Ti-Nb-Mo compound Ti3Nb2Mo in P2_1/m, monoclinic by r2SCAN → shear modulus 46 GPa, tensile modulus 126 GPa
yttrium iridium boride Y3Ir7B2 in R-3m, rhombohedral by r2SCAN → E_form -0.80 eV per atom
barium arsenide BaAs2 in Pc, monoclinic by HSE06, with r2SCAN's spin-orbit correction → theoretical absorber band gap in the cell 0.87 eV
Si1 Te1 in Cmc2_1, orthorhombic by r2SCAN+rVV10 → compression modulus 28 GPa
α-SrCN2 by HSE06 → theoretical minimum vertical gap between the valence and conduction bands 5.56 eV
strontium aluminum niobium oxide Sr2AlNbO6 in Fm-3m, cubic by HSE06 → theoretical electronic band gap 4.52 eV
ordered Mg0.8Zn0.2S in R3m, rhombohedral by HSE06 → theoretical electronic band gap 3.85 eV
iron gallium boride Fe5Ga2B2 in Cmce, orthorhombic by r2SCAN → compression modulus 170 GPa
NaScSi2O6 in C2/c, (11-1) surface by r2SCAN → surface energy σ 1.01 J/m^2
Be3(PO4)2·2H2O in C2/c, monoclinic by r2SCAN+rVV10 → compression modulus 55 GPa
Tm-Ni-Hg compound Tm6Ni2Hg in Immm, orthorhombic by r2SCAN → average volume per atom 23.5 Å³ per atom
Ru4Ir5 in I4/mmm, (100) surface by r2SCAN → work function 4.68 eV
Co4Pt3 in I4/mmm by r2SCAN → ρ 15.13 g/cm³, energy above the convex hull of competing phases 72 meV per atom, cohesion energy 5.20 eV per atom, DOS at the Fermi level 0.76 per eV per atom
Co-Ru-Ga compound CoRuGa in P6_3/mmc, hexagonal by OFR2 → net magnetization 0.67 μB per atom
gadolinium nickel boride GdNi4B in P6/mmm, hexagonal by r2SCAN → net magnetization 1.17 μB per atom; vs expt.: saturation moment per atom = 1.23 μB
Cd1 Ga4 Sb4 Se1 in Pmn2_1, orthorhombic, (010) slab by r2SCAN+rVV10 → surface energy σ 0.44 J/m^2